{"compound": "clean Ru(0001)", "system": "chlorotrimethylsilane adsorbed, slab cell with a surface area of 1.01 nm²", "method": "r2SCAN+rVV10", "shortest adsorbate–surface Cl–Ru distance (Cl of the adsorbate, Ru of the surface) [angstrom]": 2.54, "net Bader charge on the adsorbed molecule [e]": 0.01}